First-principles data

* reaction of adsorbed H₂ with adsorbed Cl to give adsorbed HCl and adsorbed H on the (100) surface of HfN terminated by both Hf and N: optB88-vdW//rev-vdW-DF2 (remark: the same calculation in rev-vdW-DF2 missed its lab check; freeing the products takes more than this barrier; the path's real top is probably higher; probably too high; only an estimate, as no saddle converged; a reactant or product has no intact minimum) barrier height from the separately adsorbed reactants 1.89 eV
* single titanium adatom on platinum (111) subjected to 1.5% in-plane biaxial compression: transition-state theory on RPBE with r2SCAN+rVV10's prefactor (remark: not checked against measurements) Γ_hop per path in the easiest direction at 25 °C 1.2e+09 s⁻¹, Γ_hop per path in the easiest direction at 100 °C 6e+09 s⁻¹, Γ_hop per path in the easiest direction at 250 °C 3.9e+10 s⁻¹, Γ_hop per path in the easiest direction at 400 °C 1.1e+11 s⁻¹